First-principles data

Measurements on LiCl (Fm-3m) find an electronic permittivity of 2.75 (NaCl structure, 290 K) and a refractive index of 1.66 (rocksalt, single crystal). Within PBE+D3, rock salt lithium chloride in Fm-3m, No. 225 is found to have a mean electronic relative permittivity of 2.999, a long-wavelength refractive index (mean over directions) of 1.732 and a birefringence (extraordinary less ordinary index) of 0.000. In experiments on SrCl2 (Fm-3m), the electronic permittivity is 2.86 (single crystal, 300 K, from classical oscillator fit to measured reflectivity, far-infrared reflectivity) and the refractive index is 1.6. fluorite-type SrCl2 in Fm-3m (started as Pbcn) was studied in PBEsol, where its mean electronic relative permittivity equals 3.018, its long-wavelength refractive index (mean over directions) equals 1.737 and its birefringence (extraordinary less ordinary index) equals 0.000. Within PBE+D3(BJ), MgZn2O3 in I-4m2, No. 119 ((100) plane strained biaxially by +1%) is found to have a mean electronic relative permittivity of 4.120 and a long-wavelength refractive index (mean over directions) of 2.030. As measured, CaF2 (Fm-3m) has an electronic permittivity of 2.05. Within PBE+D2, fluorite calcium fluoride is found to have a mean electronic relative permittivity of 2.284. Within PBEsol, InBN2 in P3m1, No. 156 (remark: doubtful) is found to have a mean electronic relative permittivity of 8.312. In the lab, GaP (F-43m) shows an electronic permittivity of 9.11 (zincblende, 300 K, derived from refractive index data) and a refractive index of 3.31. Within PBE, zinc blende gallium phosphide is found to have a mean electronic relative permittivity of 10.62, a long-wavelength refractive index (mean over directions) of 3.260 and a birefringence (extraordinary less ordinary index) of 0.000. As measured, SnS2 (P-3m1) has an electronic permittivity of 7.6 (in the basal plane, infrared reflectivity). Within PBE+D3, SnS2 (tin disulfide) in Fd-3m, No. 227 (remark: doubtful) is found to have a mean electronic relative permittivity of 6.863. Within PBEsol, Al3As2Sb in I-4m2 (remark: doubtful) is found to have a mean electronic relative permittivity of 10.95 and a long-wavelength refractive index (mean over directions) of 3.309. Measurements on ZnSiN2 (Pna21) find a refractive index of 2.205 (film, at 676.4 nm, along c, TE max guided mode, assumed to be n_z). ZnSiN2 (zinc silicon nitride) in R3m, No. 160 was studied in PBE (remark: doubtful), where its mean electronic relative permittivity equals 6.369 and its long-wavelength refractive index (mean over directions) equals 2.524. Within PBE, Zr3Si5C8 in P3m1, No. 156 (under uniaxial strain of +1% in the [0001] direction) (remark: doubtful) is found to have a mean electronic relative permittivity of 13.29 and a long-wavelength refractive index (mean over directions) of 3.645. In the lab, In2S3 (β, I41/amd) shows an electronic permittivity of 6.5 (300 K, n-type). In the lab, In2S3 (γ, P-3m1) shows a refractive index of 2.84 (300 K, Sb-doped). Within PBE+D3(BJ), γ-In2S3 in P-3m1 (+2% biaxial strain in the (0001) plane, other dimensions held) (remark: doubtful) is found to have a mean electronic relative permittivity of 7.908 and a long-wavelength refractive index (mean over directions) of 2.812. Within PBEsol, ordered Cd0.5Zn0.5S in P3m1, No. 156 (uniaxial [0001] strain of +2%, laterally clamped) (remark: doubtful) is found to have a mean electronic relative permittivity of 6.247 and a long-wavelength refractive index (mean over directions) of 2.499. Measurements on unstrained AlN (P63mc) find an electronic permittivity of 4.6 and a refractive index of 2.2. wurtzite aluminum nitride in P63mc, No. 186 ((11-20) plane strained biaxially by -4.5%) was studied in PBEsol, where its mean electronic relative permittivity equals 4.509 and its long-wavelength refractive index (mean over directions) equals 2.123. ScGaAl2N4 in P4/mmm, No. 123 was studied in r2SCAN (remark: doubtful), where its mean electronic relative permittivity equals 6.740 and its long-wavelength refractive index (mean over directions) equals 2.596. SrCaAsI in Pmm2, No. 25 was studied in PBEsol (remark: doubtful), where its mean electronic relative permittivity equals 5.061 and its long-wavelength refractive index (mean over directions) equals 2.250. When BeF2 (amorphous, glass) is measured, the refractive index is 1.27 (at 589 nm). Within PBEsol, α-quartz beryllium fluoride is found to have a mean electronic relative permittivity of 1.799, a long-wavelength refractive index (mean over directions) of 1.341 and a birefringence (extraordinary less ordinary index) of 0.003. Within PBEsol, MgGeZnO3 in P3m1, No. 156 (at the lattice parameters of MgCdZnO3) (remark: doubtful) is found to have a mean electronic relative permittivity of 5.824. Experiment gives unstrained RbBr (Fm-3m) an electronic permittivity of 2.33 and a refractive index of 1.532 (at 2000 nm). B2 rubidium bromide (at the lattice parameters of CsBr) was studied in PBEsol, where its mean electronic relative permittivity equals 2.818, its long-wavelength refractive index (mean over directions) equals 1.679 and its birefringence (extraordinary less ordinary index) equals 0.000. When KNbO3 (Amm2) is measured, the electronic permittivity is 4.69, the refractive index is 2.2 (single crystal, at 633 nm) and the size of the birefringence is 0.1478 (single crystal). rhombohedral perovskite potassium niobate was studied in PBEsol, where its mean electronic relative permittivity equals 5.575, its long-wavelength refractive index (mean over directions) equals 2.361 and its birefringence (extraordinary less ordinary index) equals -0.087. When CdCl2 (R-3m) is measured, the refractive index is 1.714 (at 589 nm, least principal value). Within PBE+D3, CdCl2 (cadmium chloride) in Fm-3m, No. 225 is found to have a mean electronic relative permittivity of 4.374, a long-wavelength refractive index (mean over directions) of 2.091 and a birefringence (extraordinary less ordinary index) of 0.000. Pb2AlTaO6 in P4/mmm, No. 123 was studied in LDA (remark: doubtful), where its mean electronic relative permittivity equals 6.747 and its long-wavelength refractive index (mean over directions) equals 2.598. In the lab, Si3N4 (amorphous) shows an electronic permittivity of 3.8. Within PBEsol, willemite-II silicon nitride is found to have a mean electronic relative permittivity of 4.762. Within PBEsol, cubic K2SnBr6 in Fm-3m (remark: doubtful) is found to have a mean electronic relative permittivity of 3.671 and a long-wavelength refractive index (mean over directions) of 1.916. In the lab, ZnTe (cubic, F-43m) shows a refractive index of 2.7 (at 10600 nm). In the lab, ZnTe (sphalerite, F-43m) shows an electronic permittivity of 7.28. Within PBE+D3(BJ), wurtzite zinc telluride in P63mc, No. 186 (remark: doubtful) is found to have a mean electronic relative permittivity of 8.778 and a long-wavelength refractive index (mean over directions) of 2.963.